Computed values

Calculations on the (110) facet of HfTi2Se in Cmcm, orthorhombic (9.9 Å thick layer) with rev-vdW-DF2 yield an electron work function of 3.48 eV.

Calculations on the (010) facet of CoPt3Ni3 in Imm2, orthorhombic (3.6 Å thick layer) with r²SCAN yield an electron work function of 4.92 eV.

Calculations on the (100) facet of CaZnGa3 in I4mm, tetragonal (8.3 Å thick layer) with r²SCAN yield an electron work function of 4.03 eV.

Calculations on a 2D sheet of SnTiNb2S8 in Cm, monoclinic (1L) with HSE12 yield an electron work function of 5.99 eV.

Calculations on the (100) facet of Ta4Nb4Mo in I4/mmm, tetragonal (9.8 Å thick layer) with r2SCAN+SOC yield an electron work function of 3.68 eV.

Calculations on the (11-20) facet of Zr2W2C3 in R-3m, rhombohedral (4.7 Å thick layer) with GGA-PBEsol yield an electron work function of 3.58 eV.

Calculations on the (110) facet of CuPtSb in F-43m, cubic (6.4 Å thick layer) with GGA-PBEsol (remark: doubtful) yield an electron work function of 4.74 eV.

Calculations on the (100) surface of TiPt8 in I4/mmm (16.6 Å film) with r²SCAN yield an electron work function of 5.21 eV.